Simulation summary

When Ni on Ti's site at the I2 stacking fault on (0001) in Ti (space group P63/mmc) is calculated with r2SCAN (remark: this method probably overstates the magnetism), the magnetic moment of Ni at the site nearest the fault plane is 0.02 μ_B.